HSE06, on the structure from r2SCAN, of the electrons alone, at long wavelengths run on tetragonal Sr2MnHfO6 in I4/m, tetragonal finished: birefringence = 0.004, refractive index = 2.211
HSE06, on the structure from r2SCAN, of the electrons alone, at long wavelengths run on breathing pyrochlore LiInCr4S8 finished: birefringence = 0.000, refractive index = 2.662